Computed values

θ-Al2O3 in C2/m, Mg on Al's site, on the Al site with 6 O neighbours at a mean 1.93 Å, net spin 1 μB at charge 0 and 0 μB at charge -1
functional: HSE06
remark: from an extrapolated curve; such values missed their lab check
Franck–Condon energy EFC in final charge state 0, from the ground-state geometry of initial charge state -1: 0.95 eV
Huang–Rhys factor in charge state 0, starting from the geometry of charge state -1: 15

silicon, substitutional Ge adjacent to an interstitial N atom, total magnetic moment 1 μB for q = 0 and 0 μB for q = -1, metastable configuration at q = 0
functional: r2SCAN
remark: such values missed their lab check
Franck–Condon energy EFC in final charge state 0, from the ground-state geometry of initial charge state -1: 0.09 eV
Huang–Rhys factor in charge state 0, starting from the geometry of charge state -1: 4.5
accepting-mode phonon energy ħΩ for charge state 0, along the 0/-1 configuration coordinate: 20 meV
Franck–Condon energy EFC in final charge state -1, from the ground-state geometry of initial charge state 0: 0.11 eV
Huang–Rhys factor in charge state -1, starting from the geometry of charge state 0: 6.6
accepting-mode phonon energy ħΩ for charge state -1, along the 0/-1 configuration coordinate: 17 meV

aluminum nitride, Pt-on-Al substitution, total magnetization (μB): 1 for q = +2, 2 for q = +1
functional: r2SCAN
remark: such values missed their lab check
Franck–Condon energy EFC in final charge state +2, from the ground-state geometry of initial charge state +1: 0.54 eV
Huang–Rhys factor in charge state +2, starting from the geometry of charge state +1: 10
accepting-mode phonon energy ħΩ for charge state +2, along the +2/+1 configuration coordinate: 40 meV
Franck–Condon energy EFC in final charge state +1, from the ground-state geometry of initial charge state +2: 0.60 eV
Huang–Rhys factor in charge state +1, starting from the geometry of charge state +2: 11
accepting-mode phonon energy ħΩ for charge state +1, along the +2/+1 configuration coordinate: 43 meV

HfZrO4 in Pc, F on O's site, on the O site with 1 Hf + 2 Zr neighbours at a mean 2.11 Å, net spin 0 μB at charge +1 and 1 μB at charge 0, in a metastable form at charge +1
functional: HSE06
remark: such values missed their lab check
Franck–Condon energy EFC in final charge state +1, from the ground-state geometry of initial charge state 0: 1.02 eV
Huang–Rhys factor in charge state +1, starting from the geometry of charge state 0: 22
accepting-mode phonon energy ħΩ for charge state +1, along the +1/0 configuration coordinate: 40 meV
accepting-mode phonon energy ħΩ for charge state 0, along the +1/0 configuration coordinate: 36 meV

4H-silicon carbide, P-on-C substitution adjacent to an interstitial H atom, C(h) site, total magnetization 0 μ_B (q = +2) and 1 μ_B (q = +1), metastable structure at q = +2
functional: r2SCAN
remark: one charge is never the lowest (negative U); the pair isn't bound at some charges; such values missed their lab check
Franck–Condon energy EFC in final charge state +2, from the ground-state geometry of initial charge state +1: 1.53 eV

beta-Si3N4 in P63/m, Hf on Si's site next to Mg on Si's site, net spin 1 μB at charge +1 and 0 μB at charge 0, in a metastable form at charge 0
functional: HSE06
remark: from an extrapolated curve; such values missed their lab check
Franck–Condon energy EFC in final charge state +1, from the ground-state geometry of initial charge state 0: 0.64 eV
Huang–Rhys factor in charge state +1, starting from the geometry of charge state 0: 10

monoclinic gallium oxide, Fe-on-Ga substitution adjacent to an interstitial H atom, 6-fold O-coordinated Ga site, mean distance 2.00 Å, total magnetic moment 4 μB for q = +2 and 5 μB for q = +1
functional: HSE06
remark: the pair isn't bound at some charges; from an extrapolated curve; such values missed their lab check
Franck–Condon energy EFC in final charge state +2, from the ground-state geometry of initial charge state +1: 0.97 eV
Huang–Rhys factor in charge state +2, starting from the geometry of charge state +1: 20

gallium nitride, Li-on-Ga substitution adjacent to an interstitial F atom, total magnetization (μB): 0 for q = +1, 1 for q = 0
functional: DD-r2SCAN
remark: the same atoms are lower as another defect; the spin is unsure; may be a broken-symmetry spin state; from an extrapolated curve; such values missed their lab check
Franck–Condon energy EFC in final charge state +1, from the ground-state geometry of initial charge state 0: 0.80 eV
Huang–Rhys factor in charge state +1, starting from the geometry of charge state 0: 24

monoclinic hafnium oxide, Ba-on-Hf substitution adjacent to an interstitial H atom, total magnetization (μB): 1 for q = -2, 0 for q = -3
functional: DD-r2SCAN
remark: one charge is never the lowest (negative U); such values missed their lab check
Franck–Condon energy EFC in final charge state -2, from the ground-state geometry of initial charge state -3: 1.53 eV
Huang–Rhys factor in charge state -2, starting from the geometry of charge state -3: 52
accepting-mode phonon energy ħΩ for charge state -2, along the -2/-3 configuration coordinate: 26 meV
Franck–Condon energy EFC in final charge state -3, from the ground-state geometry of initial charge state -2: 2.09 eV
Huang–Rhys factor in charge state -3, starting from the geometry of charge state -2: 64
accepting-mode phonon energy ħΩ for charge state -3, along the -2/-3 configuration coordinate: 30 meV

low quartz (silica), Al-on-Si substitution adjacent to an interstitial F atom, total magnetization (μB): 0 for q = 0, 1 for q = -1
functional: r2SCAN
remark: the same atoms are lower as another defect; a lower electronic state was found; such values missed their lab check
Franck–Condon energy EFC in final charge state 0, from the ground-state geometry of initial charge state -1: 1.66 eV
Franck–Condon energy EFC in final charge state -1, from the ground-state geometry of initial charge state 0: 4.29 eV

zinc-blende GaAs in F-43m, S on As's site next to a vacancy of Ga, net spin 1 μB at charge -1 and 0 μB at charge -2
functional: HSE06
remark: such values missed their lab check
Franck–Condon energy EFC in final charge state -1, from the ground-state geometry of initial charge state -2: 0.13 eV
Huang–Rhys factor in charge state -1, starting from the geometry of charge state -2: 9.9
accepting-mode phonon energy ħΩ for charge state -1, along the -1/-2 configuration coordinate: 12 meV
Franck–Condon energy EFC in final charge state -2, from the ground-state geometry of initial charge state -1: 0.16 eV
Huang–Rhys factor in charge state -2, starting from the geometry of charge state -1: 12
accepting-mode phonon energy ħΩ for charge state -2, along the -1/-2 configuration coordinate: 13 meV

magnesium oxide, Li-on-Mg substitution, total magnetization (μB): 1 for q = 0, 0 for q = -1
functional: DD-r2SCAN
remark: from an extrapolated curve; such values missed their lab check
Franck–Condon energy EFC in final charge state 0, from the ground-state geometry of initial charge state -1: 1.34 eV
Huang–Rhys factor in charge state 0, starting from the geometry of charge state -1: 20

rutile TiO2 in P42/mnm, Co on Ti's site, net spin 2 μB at charge +1 and 1 μB at charge 0
functional: HSE06
remark: one charge is never the lowest (negative U); the same atoms are lower as another defect; depends on the cell's size; from an extrapolated curve; such values missed their lab check
Franck–Condon energy EFC in final charge state +1, from the ground-state geometry of initial charge state 0: 1.17 eV
Huang–Rhys factor in charge state +1, starting from the geometry of charge state 0: 41

zinc oxide, N-on-O substitution adjacent to a Zn monovacancy, total magnetic moment 0 μB for q = +3 and 1 μB for q = +2, metastable configuration at q = +2
functional: DD-r2SCAN
remark: it has rearranged away from the named sites; the same atoms are lower as another defect; one charge is never the lowest (negative U); from an extrapolated curve; such values missed their lab check
Franck–Condon energy EFC in final charge state +2, from the ground-state geometry of initial charge state +3: 1.63 eV
Huang–Rhys factor in charge state +2, starting from the geometry of charge state +3: 50

IGZO in #10, O self-interstitial adjacent to an O self-interstitial, ordered-cation model, N↑ − N↓ equivalent to 1 μB at q = -1 and 0 μB at q = -2
functional: HISS
remark: one charge is never the lowest (negative U); the pair isn't bound at some charges; such values missed their lab check
Franck–Condon energy EFC in final charge state -1, from the ground-state geometry of initial charge state -2: 1.33 eV
Huang–Rhys factor in charge state -1, starting from the geometry of charge state -2: 37
accepting-mode phonon energy ħΩ for charge state -1, along the -1/-2 configuration coordinate: 32 meV
Franck–Condon energy EFC in final charge state -2, from the ground-state geometry of initial charge state -1: 1.51 eV
Huang–Rhys factor in charge state -2, starting from the geometry of charge state -1: 40
accepting-mode phonon energy ħΩ for charge state -2, along the -1/-2 configuration coordinate: 35 meV